At the r2SCAN level, Mn$_4$CoGaN$_2$ in P-6m2, #187 (remark: metallic, and in good metals electrons carry most of the heat) shows a B/G of 1.39, a compressional wave velocity of 5.49 km s⁻¹, a shear-wave speed c$_s$ of 3.33 km s⁻¹, a Debye-averaged speed of sound of 3.68 km s⁻¹, a Debye temp. of 486 K and a minimum lattice thermal conductivity κ$_{min}$ of 1.3 W/mK.